Calculated properties

ZrC in No. 225, Rh(C) defect, chemical-potential range limited by precipitation of the pure elements or by vacancies forming spontaneously, without other compounds as competing phases; RPBE on r2SCAN geometries (remark: not checked against measurements); solution energy (Zr-rich, Rh from bulk Rh) 3.33 eV; solution energy (C-rich, Rh from bulk Rh) 4.20 eV
Pd2Si in P-62m, Ge on Si's site, the lowest of the inequivalent sites, rich limits set by the pure elements or spontaneous vacancies, ignoring other compounds; DFT-r2SCAN (remark: not checked against measurements); solution energy (Pd-rich, Ge from bulk Ge) -1.69 eV; solution energy (Si-rich, Ge from bulk Ge) 0.38 eV
TiC in No. 225, Re(Ti) defect; RPBE on r2SCAN geometries (remark: not checked against measurements); solution energy (against bulk Re and bulk Ti) 1.78 eV
Ni₂Si in No. 62, Zn(Ni) defect, most stable of the symmetry-inequivalent sites, chemical-potential limits from the pure elements or the onset of spontaneous vacancies, other compounds neglected; RPBE on r2SCAN geometries (remark: not checked against measurements); solution energy (Ni-rich, Zn from bulk Zn) 1.25 eV; solution energy (Si-rich, Zn from bulk Zn) 0.48 eV
added Re atom in a-W₃₆Si₁₄N₅₀, geometry-optimized from the largest cavities, site average; PBEsol on r2SCAN geometries (remark: not checked against measurements; a learned potential made the glass; the glass settled further at some sites); solution energy (against bulk Re) 1.08 eV
Nb4N3 in I4/mmm, Ag on Nb's site, the lowest of the inequivalent sites; DFT-r2SCAN (remark: not checked against measurements); solution energy (against bulk Ag and bulk Nb) 3.33 eV
an extra Co atom in organosilicate glass (SiCOH) with CH2 as a quarter of its bridges, charge 0, mean over cells' lowest sites; DFT-r2SCAN (remark: not checked against measurements; the glass is a bond-switching model); solution energy (against bulk Co) 3.06 eV; solution energy (against a free Co atom) -1.57 eV
Ti₂N in No. 136, Bi(Ti) defect; optB86b-vdW on r2SCAN geometries (remark: not checked against measurements); solution energy (against bulk Bi and bulk Ti) 5.34 eV
an extra Ni atom in amorphous MgAl2O4, charge +1, Fermi level at mid-gap, mean over cells' lowest sites; HSE06 on r2SCAN geometries (remark: not checked against measurements; a learned potential made the glass); solution energy (against a free Ni atom) -2.80 eV
added Ir atom in a-WO₃, total charge +3, E_F halfway between the band edges, sample mean over cells with the metal at each cell's lowest-energy site; r2SCAN+rVV10 on r2SCAN geometries (remark: not checked against measurements; a learned potential made the glass; the glass settled further in some cells); solution energy (against bulk Ir) -0.59 eV; solution energy (against a free Ir atom) -8.17 eV
TaN in No. 189, Heᵢ defect, ground-state site, source gas: He; PBEsol on rescaled r2SCAN geometries (remark: not checked against measurements); solution energy (without zero-point energy) 4.76 eV; solution energy (with zero-point energy from r2SCAN) 4.94 eV
MoP in No. 187, Au(P) defect, chemical-potential range limited by precipitation of the pure elements or by vacancies forming spontaneously, without other compounds as competing phases; DFT-r2SCAN (remark: not checked against measurements); solution energy (Mo-rich, Au from bulk Au) 2.21 eV; solution energy (P-rich, Au from bulk Au) 3.63 eV